DFT results

We ran r2SCAN on Ba3Ge2C6H3 in No. 156 and found that its r2SCAN resistivity of a square wire of width 8 nm at 300 K is 28.9 μΩ cm.
When Ni5 Si3 Sr2 in No. 164 is calculated with r2SCAN+rVV10, from the Fermi surface, the average unscreened plasma frequency is 5.10 eV.
We ran r2SCAN on B2 C1 Rh2 Y1 in No. 139 and found that its calculated energy gap is 0.00 eV.
When Cu2 K1 S2 in No. 84 is calculated with r2SCAN+rVV10, the optical transmission window width above the lowest-energy plasmon is 0.16 eV, the bandwidth of hyperbolic dispersion is 0.57 eV, the chroma is 12, the CIE 1976 lightness (L*) is 49, the a* is 12 and the CIE b* is 1.
We ran PBEsol on H2 Ni1 Rh1 in No. 12 and found that its V/N is 7.2 Å³ per atom.
We ran r2SCAN on B1 F4 Rb1 in No. 141 and found that its ρ is 3.22 g/cm^3, its energy above the convex hull of competing phases is -295 meV/atom and its E_coh is 4.99 eV/atom.
When Hg3Te2O4F4 in P-1 is calculated with HSE06, the ε∞ is 3.02, the min. optical phonon freq. (Γ point) is 32 cm⁻¹ and the frequency of the highest optical mode at the Γ point (LO–TO splitting included) is 810 cm⁻¹.
We ran a learned potential, quasi-harmonic to first order, on a structure that the potential relaxed and DFT didn't on Zr3Ti2Ir3H in P63/mcm and found that its MLIP-predicted CLTE at T = 300 K, averaged over the three axes is 8.2 ppm/K, its MLIP-predicted mean CLTE, 300 K to 1000 K is 9.0 ppm/K, its MLIP-predicted mode-averaged Gruneisen parameter at T = 300 K is 1.93, its thermal pressure coefficient at 300 K from a machine-learning potential is 4.49 MPa/K, its a-axis CTE at 300 K (MLIP) is 9.2 ppm/K and its coefficient of thermal expansion in the b direction at 300 K calculated with a machine learning interatomic potential is 9.2 ppm/K.
When Ba1 Bi2 Sb1 in No. 123 is calculated with PBEsol, the net magnetic moment μ is 0.00 μB per atom.
When As1 Li6 Si1 in No. 123 is calculated with r2SCAN+rVV10, the net magnetic moment μ is 0.00 μB per atom.
We ran r2SCAN, with a core hole on La2NiCuSn2 in P-6m2 (element: Ni) and found that its average Ni 2p3/2 binding energy (core-hole method) is 851.71 eV and its ΔEB of Ni 2p3/2 (max − min over sites) is 0.00 eV.
We ran HSE06, intrinsic part, bands filled at 300 K on I1 Si1 Th1 in No. 164 and found that its spin-Hall conductivity (SHC) at the HSE06 level is -90 ħ/e S/cm and its collinear spin Hall conductivity from HSE06 with spins parallel to the spin current is 75 ħ/e S/cm.